Simulation summary

formula	space group	system	method	remark	result
CsKTe	F4̄3m, No. 216	-	PET-OMAD-S+D3(BJ) (machine-learned potential)	-	mean atomic volume 47.8 Å3/atom
ordered Ge₀.₅Si₀.₅O₂	F4̄3m, No. 216	-	GGA-PBE	-	mean atomic volume 19.3 Å3/atom
B2 nitinol	Pm3̄m, No. 221	under 9 GPa	GGA-PBEsol	-	density of states within about 0.2 eV of the Fermi energy 1.311 states/eV per atom; average electron speed at the Fermi level 3.610 10⁵ m/s
W3GeSi5	Fmm2	at 8 GPa	DFT-LDA	-	density of states within about 0.2 eV of the Fermi energy 0.088 states/eV per atom
TeSe	Imma, No. 74	-	PET-MAD-S 1.6 (machine-learned potential)	-	ΔE vs. P4/mmm order 5.046 meV/atom
Pb₂CGe	R3m, No. 160	-	PET-MAD-S 1.6 (machine-learned potential)	without LO-TO splitting	top zone-centre optical mode 453 cm-1
GeSi₅	Imm2, No. 44	under 4 GPa	GGA-PBEsol	-	longest Ge bond length in the first coordination shell 2.367 Å; volume change -3.996 %
LaBiAl₂O₆	P3̄m1, No. 164	-	MACE-MPA-0 (machine-learned potential)	-	mean atomic volume 13.4 Å3/atom